Task: estimate the HSE06-D3(BJ)//r2SCAN+rVV10 result for the etch step (*Ge)(*GeH)2Ge• + CH3F(g) → (*Ge)(*GeH)2GeF + CH3(g) (the dangling bond taking F from CH3F) on hydrogen-terminated germanium (110) with one Ge-H bond per top-layer atom (in-plane cell area of 1.36 nm²) (remark: not checked against measurements).
Answer: energy change on adsorption of the intact reactant (negative if bound) -0.17 eV, energy of the separated products relative to the separated reactants 0.09 eV, adsorbed product complex energy with respect to the isolated reactants -0.05 eV and desorption energy of the gas-phase product 0.14 eV

Q: What does r2SCAN meta-GGA give for Y-doped polar orthorhombic HfO2 (Pca2₁) with Y on 6.25% of cation sites and charge-compensating vacancies on 1.56% of O sites (εxx = εyy = 0% referred to the polar phase's (111) plane, this phase's own lowest-energy orientation, one SQS realization, Hf30Y2O63) (remark: not checked against measurements)?
A: The energy relative to the polar orthorhombic Pca2_1 film is 0.0 meV per formula unit.

Task: estimate the r2SCAN meta-GGA result for substitutional Y on the Ni site in amorphous Ni50Ta50 (averaged over the different sites) (remark: this method missed its lab check; a learned potential made the glass; some hops differ from the host atom's; only 1 site gave a value; sites were chosen for an easy hop of the host's atom).
Answer: vacancy-hop activation energy relative to Ni self-diffusion (migration barrier difference minus binding energy) -1.92 eV

Q: What does rev-vdW-DF2 give for SiH3N(C(CH3)(NCH(CH3)2))(CH(CH3)2) on Cu(111) (remark: a lower, chelated state may have been missed)?
A: The d_max(Si-H) within the adsorbate is 1.65 Å.

Q: What does DLPNO-CCSD(T)/CBS//B3LYP-D4 plus ωB97M-V/SMD solvation give for the aqueous cleavage of the Si-O bond of Si(OH)3-OH by HF with H3O⁺ (3 further explicit waters, etchant at 1 mol/L, its parts already together, associative path) (remark: this method missed its lab check)?
A: The G_rel of the product complex (25 °C, reference: infinitely separated reactants) is -12.4 kJ/mol.

Task: estimate the HSE06 on r2SCAN geometries result for a Ga atom (bonded to 5 O; 3.12 Å from the defect) at interstitial H (charge -1; as a hydroxyl; nearest metals Zn at 2.4 Å, Ga at 2.5 Å, Zn at 2.6 Å, Ga at 2.6 Å and In at 3.1 Å) in amorphous oxide with a metal composition of In:Ga:Zn = 1:4:1 (remark: such values missed their lab check; a learned potential made the glass; metals trap two of the electrons, and in HSE06 such forms are almost never as stable as charge +1; includes a lasting rearrangement of the glass).
Answer: ⁷¹Ga quadrupole coupling constant (C_Q) -13.5 MHz

Q: What does HSE06 on r2SCAN geometries give for an O atom (bonded to 3 In; 2.50 Å from the defect) at interstitial H (charge -1; as H on metal; nearest metals In at 1.8 Å, In at 2.0 Å, In at 3.1 Å, In at 3.2 Å and In at 3.2 Å) in In2O3 with an amorphous structure (remark: such values missed their lab check; a learned potential made the glass; usually not the lowest form at this charge)?
A: The C_Q(¹⁷O) is 4.25 MHz.

Task: estimate the r2SCAN meta-GGA result for C interstitial in a TiN(001)/monoclinic HfO2(010)/TiN(001) stack containing 7.5 additional O per nm² (0.7 Å from the outermost atomic plane of the electrode at interface 1, 9.4×10¹³ cm⁻²) (remark: one site in one model).
Answer: number of electrons transferred from the defect to the electrode (Bader) 0.75, shortest bond distance from the C atom, to a neighboring N 1.310 Å and atoms-in-molecules (AIM) net charge on the carbon atom 0.93 e

Task: estimate the RPBE//r2SCAN+rVV10 result for SrTiO3(001) (tetragonal, SrO-terminated), bare before adsorption of 7.4 HBr per nm² (cell area 1.21 nm²) (remark: a rebuilt layer, which a real surface needn't reach).
Answer: vacuum-level shift ΔE_vac from the unmodified surface, with the slab-interior potential as reference 3.80 eV

Task: estimate the r2SCAN + T-matrix and Boltzmann transport result for magnesium on the gallium site (Mg_Ga) in alpha-gallium oxide (space group R-3c, #167) (1E20 defects/cc, defect charge +1, free-carrier scattering off) (remark: this method missed its lab check on dopants that give free carriers; the defect's scattering is probably a little low).
Answer: average phonon-defect scattering rate at 1.5 THz due to force-constant changes only 2.1 ns⁻¹, average phonon-defect scattering rate at 2 THz due to force-constant changes only 7.2 ns⁻¹, average phonon-defect scattering rate at 3 THz due to force-constant changes only 55 ns⁻¹, average phonon-defect scattering rate at 4 THz due to force-constant changes only 100 ns⁻¹, average phonon-defect scattering rate at 6 THz due to force-constant changes only 98 ns⁻¹ and average phonon-defect scattering rate at 8 THz due to force-constant changes only 140 ns⁻¹

Q: What does PBEsol on HSE06 geometries give for niobium on the zirconium site paired with an oxygen vacancy (Nb_Zr–V_O) in monoclinic zirconia (charge +2, spin 1/2, on the O site with 3 Zr at a mean 2.09 Å, about C1 symmetry, nucleus: Nb with 6 O at 1.93 to 2.24 Å, part of the defect and with the most spin) (remark: not checked against measurements)?
A: The ⁹³Nb quadrupole coupling constant e²Qq/h is 73.3 MHz.

Q: What does r2SCAN+rVV10 give for the band of the antisymmetric C-H stretch of CH3 bonded to N (the 3rd highest in wavenumber of 3 such; 2 modes per cell) at the reacting site after the step Ti(NMe2)4 → Ti(NMe2)3* + NMe2* on bare iridium (111) substrate (simulation cell of 1.0 nm²) (remark: such values missed their lab check in r2SCAN+rVV10; the product may have lower forms)?
A: The harmonic wave number of the lowest-energy mode in the band is 2952 cm⁻¹ and the ω_harm (highest mode of the band) is 2960 cm⁻¹.

Q: What does DD-RSH-CAM give for phosphorus on the gallium site (P_Ga) in cubic Ga7AlAs8 (space group F-43m, #216) (ordered compound, not a random alloy, Wyckoff site 4a, 4 × As at d_avg = 2.46 Å)?
A: The luminescence band width at 300 K for capture of an electron by the defect with charge +2 is 0.24 eV.

Task: estimate the rev-vdW-DF2 result for cleavage of CH4* into CH3* and H* on Ru(10-15) with 7.4 CH3 per nm² preadsorbed (A = 1.35 nm²) (remark: not checked against measurements).
Answer: reaction energy E_rxn, non-interacting separate adsorbates 0.53 eV

Q: What does r2SCAN meta-GGA give for manganese on the aluminum site (Mn_Al) in rhombohedral lanthanum aluminate (total spin moment of 3 μB in the +1 charge state and 4 μB in the 0 charge state) (remark: a lower electronic state was found; from an extrapolated curve; such barriers missed their lab check, and real ones can be far lower)?
A: The electron capture barrier Eb (classical, CCD, initial charge state q = +1) is 0.10 eV.

Q: What does r2SCAN + one-dimensional multiphonon theory with HSE06 coupling give for ruthenium in an interstitial position (Ru_i) in gallium arsenide (GaAs) (total spin moment of 1 μB in the +1 charge state and 2 μB in the 0 charge state) (remark: the carrier changes its orbital on the way; from an extrapolated curve; other routes probably dominate; such values missed their lab check badly, and real capture can be far faster)?
A: The direct multiphonon hole capture cross-section at 300 K, charge state 0 is 1.7e-19 cm².

Q: What does harmonic transition-state theory on r2SCAN+rVV10//rev-vdW-DF2 give for the elementary step SiF3* → SiF2* + F* at the Co/Si-terminated (110) surface of CoSi2 (remark: the same calculation in rev-vdW-DF2 missed its lab check on barriers)?
A: The log10 of the forward rate constant in s⁻¹ at 200 °C is 7.1, the log10 of the forward rate constant in s⁻¹ at 300 °C is 8.1, the log10 of the forward rate constant in s⁻¹ at 400 °C is 8.8 and the log10 of the reverse rate coefficient in s⁻¹ per surface site at 300 °C, for unit coverages of the reacting species is 11.4.

Q: What does r2SCAN on HSE06 geometries give for silicon on the hafnium site paired with tin on the hafnium site (Si_Hf–Sn_Hf) in monoclinic hafnium oxide (space group P2_1/c, #14) (charge +1, spin 1/2, about C1 symmetry, nucleus: Hf with 7 O at 2.04 to 2.21 Å, 2.18 Å from the atom with the most spin)?
A: The local spin population from Voronoi analysis is -0.010 electrons.

Q: What does r2SCAN with semicore states give for an O atom (bonded to 2 In and 2 Zn at 2.02 to 2.56 Å) in amorphous oxide with a metal composition of In:Ga:Zn = 2:1:2 (sample 6, generated by quenching, no defect introduced) (remark: such values missed their lab check; a learned potential made the glass)?
A: The C_Q(¹⁷O) is 4.01 MHz.

Task: estimate the CCSD(T)//ωB97X-D3(BJ) result for Co–allyl bond cleavage in gaseous Co(allyl)(CO)2 to form Co(CO)2 and allyl (remark: not checked against measurements; some of this molecule's thresholds have a large triples correction).
Answer: bond cleavage energy at 0 K 3.09 eV

Task: estimate the HSE06 hybrid DFT result for gallium on the aluminum site paired with zinc on the aluminum site (Ga_Al–Zn_Al) in alpha-alumina (space group R-3c, #167) (charge +1, spin 1, about C1 symmetry, nucleus: Al with 6 O at 1.83 to 1.99 Å, 1.89 Å from the atom with the most spin) (remark: HSE06, which gave the structure, may spread the hole too far; the isotropic part lacks core polarization).
Answer: smallest-magnitude principal value of the ²⁷Al hyperfine tensor -10.4 MHz, intermediate-magnitude principal value of the ²⁷Al hyperfine tensor -12.0 MHz and aluminum-27 A-tensor principal value with the largest magnitude -12.3 MHz

Task: estimate the DFT (PBEsol) result for the band of the symmetric C-H stretch of CH3 bonded to N (4 modes per cell) at the reacting site after the step O-Mo(NMe2)3* → O-MoH(NMe2)2* + MeN=CH2 (earlier: Mo(NMe2)4 binds at O-H and loses NMe2 as HNMe2) on α-cristobalite SiO2(101) surface with 4.9 single silanol groups per nm² (simulation cell of 1.6 nm²) (remark: not checked against measurements; the product may have lower forms).
Answer: surface-normal component of the infrared intensity per cell 74 km/mol

Q: What does HSE06-D3(BJ)//r2SCAN+rVV10 give for the reaction AsH3(g) → AsH2* + H* (dissociative adsorption; AsH2 goes to the Ge atom and H to the P atom) at the two atoms of one dimer (bare Ge and bare P) on clean Ge(001)-2×1 (2.56 nm² cell) (remark: not checked against measurements; its electronic state is in doubt; the adsorbed state is at another site)?
A: The energy of adsorption before reaction, with negative values for bound states is -1.05 eV.

Q: What does r2SCAN meta-GGA give for Sb migration by the vacancy mechanism in TiC (space group Fm-3m) (on C's site, paired with a vacancy of C, rich limits set by the pure elements or spontaneous vacancies, ignoring other compounds) (remark: this method missed its lab check; diffusion in real samples may be far faster)?
A: The diffusion activation energy at the equilibrium vacancy concentration under Ti-rich conditions is 2.85 eV and the diffusion activation energy at the equilibrium vacancy concentration under C-rich conditions is 3.65 eV.